Computed values

| formula | system | method | remark | energy relative to the polar orthorhombic Pca2_1 phase [meV per formula unit] |
|---|---|---|---|---|
| vacancy-compensated N-doped Hf0.5Zr0.5O2 in the antipolar Pbca phase (anion sites 9.38% N, O sites 4.69% vacant) | zero stress, one Hf16Zr16O55N6 special quasirandom structure (SQS) | HSE06 on r²SCAN+rVV10 geometries | not checked against measurements; a more distorted form of the stress-free polar phase is lower | -17.9 |
| indium- and tantalum-codoped HfO2, space group Pbcn (No. 60), cation-site fractions 12.5% In and 12.5% Ta | zero stress, one Hf24In4Ta4O64 special quasirandom structure (SQS) | HSE06 on r²SCAN+rVV10 geometries | not checked against measurements | -48.5 |
| m-phase ZrO2 (P21/c) containing aluminum at 9.38% and vanadium at 9.38% of all cations | zero stress, one Zr26Al3V3O64 special quasirandom structure (SQS) | r²SCAN+rVV10 | not checked against measurements; the polar phase is strongly distorted | -41.3 |
| antipolar Pbca phase of ZrO2 with In and Ta substituted on 3.12% and 3.12% of the cation sites, respectively | zero stress, one Zr30InTaO64 special quasirandom structure (SQS) | DFT-LDA | not checked against measurements | -14.0 |
| m-phase HfO2 (P21/c) containing yttrium at 12.5% and niobium at 12.5% of all cations | zero stress, one Hf24Y4Nb4O64 special quasirandom structure (SQS) | DFT-LDA | not checked against measurements | -29.9 |
| antipolar Pbca polymorph of Hf0.5Zr0.5O2 co-substituted with yttrium (6.25% of metal sites) and titanium (3.12% of metal sites) and compensated by oxygen vacancies (1.56% of oxygen sites) | zero stress, one Zr15Hf14Y2TiO63 special quasirandom structure (SQS) | r2SCAN meta-GGA | not checked against measurements | -7.9 |
| lutetium- and tantalum-codoped HfO2, space group Pbcn (No. 60), cation-site fractions 12.5% Lu and 12.5% Ta | zero stress, one Hf24Lu4Ta4O64 special quasirandom structure (SQS) | r²SCAN+rVV10 | not checked against measurements | 47.6 |
| C:HfO2 in the non-polar Pbcn phase, 3.12% C on cation sites | zero stress, one Hf31CO64 special quasirandom structure (SQS) | r²SCAN+rVV10 | not checked against measurements | 93.7 |
| monoclinic (P21/c) ZrO2 with Yb on 12.5% of the cation sites and compensating vacancies on 3.12% of the O sites | stress-free, one quasi-random Zr28Yb4O62 cell | DFT (PBEsol) | not checked against measurements | -35.5 |
| antipolar orthorhombic (Pbca) ZrO2 doped with 3.12 cat.% Be, charge-compensated by oxygen vacancies on 1.56% of the O sites | zero stress, one Zr31BeO63 special quasirandom structure (SQS) | r²SCAN+rVV10 | not checked against measurements | -10.8 |
| antipolar Pbca polymorph of Hf0.5Zr0.5O2 co-substituted with aluminum (6.25% of metal sites) and scandium (6.25% of metal sites) and compensated by oxygen vacancies (3.12% of oxygen sites) | zero stress, one Hf14Zr14Al2Sc2O62 special quasirandom structure (SQS) | r²SCAN+rVV10 | not checked against measurements; a more distorted form of the stress-free polar phase is lower | -14.3 |
| tetragonal (P42/nmc) ZrO2 with Pb on 6.25% of the cation sites and compensating vacancies on 3.12% of the O sites | stress-free, one quasi-random Zr30Pb2O62 cell | HSE06 on r²SCAN+rVV10 geometries | the same calculation in r2SCAN+rVV10 missed its lab check | 11.8 |
| tetragonal (P42/nmc) ZrO2 with Be on 9.38% of the cation sites and compensating vacancies on 4.69% of the O sites | stress-free, one quasi-random Zr29Be3O61 cell | DFT-LDA | the same calculation in r2SCAN+rVV10 missed its lab check; a more distorted form of the stress-free polar phase is lower; the tetragonal cell is distorted, and is tetragonal only on average | -114.3 |
| antipolar orthorhombic (Pbca) HfO2 with C on 6.25% of the cation sites | stress-free, one quasi-random Hf30C2O64 cell | r²SCAN+rVV10 | not checked against measurements | -9.4 |
| antipolar orthorhombic (Pbca) Hf0.5Zr0.5O2 doped with 12.5 cat.% Lu, charge-compensated by oxygen vacancies on 3.12% of the O sites | zero stress, one Hf14Zr14Lu4O62 special quasirandom structure (SQS) | DFT (PBEsol) | not checked against measurements | -2.0 |
| Si-doped t-Hf0.5Zr0.5O2 (P42/nmc) with 3.12% cation substitution and 1.56% of O sites vacant, the vacancies left uncompensated | zero stress, one Zr16Hf15SiO63 special quasirandom structure (SQS) | HSE06 on r²SCAN+rVV10 geometries | the same calculation in r2SCAN+rVV10 missed its lab check | 13.0 |